Computed values

Si-Si bond cleavage in Si(SiH3)2(OH)-SiH3 (a cluster model of silicon) by OH⁻ in aqueous solution, 3 added explicit waters, c(etchant) = 1 mol/L, along the associative path
functional: LC-ωPBE-D3(BJ)/SMD//B3LYP-D4
remark: this method missed its lab check; the change with temperature is unreliable
log10 of the Eyring rate constant per bond (s⁻¹) at 80 °C and 1 M etchant: 3.9

ruthenium aluminide in Pm-3m, freestanding [110]-oriented nanowire, 0.8 nm in diameter,, 16 atoms/cell, cell formula Al8Ru8
functional: r²SCAN
remark: magnetic here, unlike the bulk, perhaps spuriously
mean relative bond-length change Δd/d_0 on relaxing the ideal bulk-truncated structure: -2.3 %
maximum internuclear distance across the wire: 6.7 Å